Calculated properties

| Compound | Theory | r‡(C–C), breaking bond [Å] | Absolute value of the transition-state imaginary frequency, frozen slab [cm-1] | Transition-state net Bader charge of the adsorbate [e] | ZPE(TS) − ZPE(reactant state) [eV] |
|---|---|---|---|---|---|
| the reaction C2H5* → CH3* + CH2* on Ru(10-11) | rev-vdW-DF2 | 2.05 | 523 | -0.37 | -0.09 |
| CCHCHCCHCC* fragmentation step giving CCHCHC* + CHCC* on an Mo(110) slab | rev-vdW-DF2 | 2.06 | 209 | -3.26 | -0.12 |